First-principles data

r²SCAN+rVV10 run on Hf1 S2 Se2 Zr1 (space group C2/m, #12) finished: cell volume per atom = 24 Å³ per atom
DFT (LDA) run on chromium disulfide (CrS₂) (space group R3m, #160) finished: cell volume per atom = 15 Å³ per atom
DFT-r2SCAN run on Co1 Pt1 W1 (space group Imm2, #44) finished: cell volume per atom = 14 Å³ per atom
PET-OMat-S (machine-learned potential) run on Mn7 Nb6 (space group R3̄m, #166) finished: cell volume per atom = 14 Å³ per atom
MACE-MPA-0 (machine-learned potential) run on ordered CdS₀.₂Se₀.₈ (space group I4/m, #87) finished: cell volume per atom = 23 Å³ per atom
PET-OMat-S (machine-learned potential) run on NiAu5 (space group C2/m) finished: cell volume per atom = 17 Å³ per atom
PET-MAD-S 1.6 (machine-learned potential) run on Ge2 Mg1 Sr1 Zn1 (space group I4̄m2, #119) finished: cell volume per atom = 22 Å³ per atom
DFT-HSE06 run on CaLa2ZrO6 (space group P21/c) finished: cell volume per atom = 15 Å³ per atom
SevenNet-l3i5 (machine-learned potential) run on Al1 Bi3 Cd3 Ga2 Te3 (space group Cm, #8) finished: cell volume per atom = 35 Å³ per atom
MACE-MPA-0+D3(BJ) (machine-learned potential) run on Al1 In1 Te3 (space group Cmc2₁, #36) finished: cell volume per atom = 32 Å³ per atom
DFT-HSE06 run on LiCaAs (space group P4/nmm) finished: cell volume per atom = 21 Å³ per atom
DFT-r2SCAN run on Al4 As4 Ga1 P1 (space group Imm2, #44) finished: cell volume per atom = 22 Å³ per atom